First-principles data

Formula & Symmetry & Case & Method & Result \\
\hline
L12 Pd$_3$V & - & parallel spins & PBEsol & density of states within about 0.4 eV of the Fermi energy 1.002 states/eV per atom; spin polarization near the Fermi level 75.71 %; largest local spin magnetic moment μ$_{spin}$ 1.295 μB \\
NbO$_2$ & Pbca & - & vdW-DF3-opt2 & density of states within about 0.4 eV of the Fermi energy 0.542 states/eV per atom; energy per atom referenced to the I41/a structure 42.55 meV per atom \\
AlIn$_5$P$_3$Sb$_3$ & P3m1 & - & HSE06 & computed energy gap 0.00 eV \\
RhCoH$_6$ & R-3 & - & PBEsol+DMFT & computed energy gap 0.00 eV \\